Computed values

Q: What does r²SCAN give for CaMg7O8 (P3m1, No. 156) (remark: without LO-TO splitting)?
A: The top zone-centre optical mode is 590 1/cm.

Q: What does MS2 give for C4PtSi4Sn (P3m1, No. 156) ((11-20) in-plane biaxial strain of +1.5%)?
A: The computed band-gap energy is 0.00 eV.

Q: What does r²SCAN give for CuIrNi (I4mm, No. 107)?
A: The lowest zone-centre optic mode frequency (negative when imaginary) is 139.5 1/cm.

Task: estimate the PET-MAD-S 1.6 (machine-learned potential) result for Cd2Sc (P6/mmm, No. 191).
Answer: Voigt–Reuss–Hill shear modulus 34.07 GPa, aggregate Young's modulus Y (VRH) 87.16 GPa, C11 137.1 GPa, C12 49.96 GPa, C13 35.05 GPa and C33 92.65 GPa

Task: estimate the HSE06 result for AlHfSc (P4/nmm, No. 129) (remark: without LO-TO splitting).
Answer: top zone-centre optical mode 277 1/cm

Q: What does r²SCAN give for CdZn3 (R-3m, No. 166) (fixed Zn3In cell)?
A: The average nearest-neighbor distance ⟨d_NN⟩ is 2.713 angstrom and the mean bond length between the Cd site and its 12 nearest neighbours is 3.001 angstrom.

Q: What does r²SCAN give for Al2GeO6Zn (R3, No. 146)?
A: The heat of formation is -2.51 eV/atom.

Task: estimate the r²SCAN result for Br4Cl2PtTl2 (I4/mmm, No. 139) (remark: doubtful).
Answer: directionally averaged hole effective mass (harmonic mean) 1.081 m_e

Q: What does PET-OMAD-S (machine-learned potential) give for MoRu2W (I4/mmm, No. 139)?
A: The heat of formation is 0.06 eV/atom.

Task: estimate the LDA result for gamma-GaSe (R3m) (+1.5% shear strain between [11-20] and [1-100]) (remark: without LO-TO splitting).
Answer: top zone-centre optical mode 312 1/cm
Experiment gives unstrained GaSe (γ, R3m) a highest zone-centre phonon of 307.4 cm⁻¹ (single crystal, 298 K, A1 mode, Raman scattering).

Q: What does CHGNet 0.3.0 (machine-learned potential) give for YNbO4 (P2/c) (+2.4% uniaxial strain along [100]) (remark: without LO-TO splitting)?
A: The top zone-centre optical mode is 728 1/cm.
Measurements on unstrained YNbO4 (M fergusonite (monoclinic), C2/c) find a highest zone-centre phonon of 832 cm⁻¹ (Raman-active modes only, Raman spectroscopy).

Task: estimate the HSE06 result for Ga2LaZn (P4/mmm, No. 123).
Answer: N(E) within ~0.2 eV of E_F 0.327 states/eV per atom, average Fermi velocity 7.568 10⁵ m/s, Voigt–Reuss–Hill shear modulus 42.47 GPa, aggregate Young's modulus Y (VRH) 103.1 GPa, C11 107.9 GPa and C12 30.08 GPa

Task: estimate the PBEsol result for Au2CaSe2SiTe2 (C2, No. 5).
Answer: mean bond length between the Ca site and its 4 nearest neighbours 3.048 angstrom

Task: estimate the r²SCAN result for gallium niobate (GaNbO4) (I-4, No. 82) (remark: without LO-TO splitting).
Answer: top zone-centre optical mode 1030 1/cm

Q: What does DD-RSH-CAM give for AgI (Cmme)?
A: The computed band-gap energy is 3.60 eV.
When AgI (wurtzite, P63mc) is measured, the band gap is 2.8 eV (300 K).

Task: estimate the PBEsol result for CdMg2Se5Zn2 (R3m, No. 160).
Answer: lowest zone-centre optic mode frequency (negative when imaginary) 30.24 1/cm

Q: What does WC give for Au2Ge2La (I4/mmm, No. 139)?
A: The average volume per atom is 20.6 Å³ per atom.

Q: What does PBEsol give for AuGa3Sr (I4mm, No. 107)?
A: The resistivity–mean free path product in the basal plane is 11.63 10⁻¹⁶ Ω m², the ρλ figure of merit for c-axis transport is 16.85 10⁻¹⁶ Ω m², the Hill-averaged Poisson ratio is 0.301, the polycrystalline P-wave velocity is 3.747 km s⁻¹, the aggregate shear-wave velocity V_S is 2.000 km s⁻¹ and the Debye temperature (elastic) is 242.4 K.

Q: What does r²SCAN give for pyroxene-type BiGaO3 (+2.4% axial strain along [001] at fixed cross-section) (remark: without LO-TO splitting)?
A: The top zone-centre optical mode is 731 1/cm.

Q: What does r²SCAN give for Li2O4SbTl (I-42m, No. 121)?
A: The heat of formation is -1.56 eV/atom.

Task: estimate the PBEsol result for AsGa3P2 (P3m1, No. 156) ((0001) in-plane biaxial strain of -2.25%).
Answer: average volume per atom 20.2 Å³ per atom

Q: What does HSE06+D3 give for CF2Sc2 (R-3m, No. 166) ((0001) in-plane biaxial strain of +2.25%) (remark: without LO-TO splitting)?
A: The top zone-centre optical mode is 667 1/cm.

Task: estimate the LDA result for Ge4Sc3Y (Cm, No. 8) (remark: doubtful: it includes the strain energy of another functional's geometry).
Answer: heat of formation -0.90 eV/atom

Task: estimate the PET-OMAD-S (machine-learned potential) result for Mg4ZnO5 (R-3m) (-1.6% biaxial strain in the (0001) plane).
Answer: average volume per atom 9.2 Å³ per atom